First-principles data

Ag<sub>5</sub>AuCl<sub>6</sub> (R3); PBE; formation energy: -0.37 eV/atom
monoclinic CoEr3Si3 (C2/m); PBE; formation energy: -0.80 eV/atom
Ni3Sn-type AlLa<sub>3</sub>; r2SCAN (remark: doubtful: it includes the strain energy of another functional's geometry); formation energy: -0.27 eV/atom
Ni2Pd2Si3Ge (Pm); MS2 (remark: doubtful: it includes the strain energy of another functional's geometry); formation energy: -0.36 eV/atom
C<sub>3</sub>Sn<sub>2</sub>Zn<sub>2</sub> (R3m); optB88-vdW; formation energy: 0.95 eV/atom
Cd<sub>2</sub>CrO<sub>4</sub> (Fmmm); PBEsol (remark: not the ground state); formation energy: -1.30 eV/atom
CaPd<sub>6</sub>Si<sub>4</sub>Zr (P6/mmm); PBE; formation energy: -0.59 eV/atom
Cl<sub>8</sub>HfV (P2); LDA (remark: doubtful: it includes the strain energy of another functional's geometry); formation energy: -1.66 eV/atom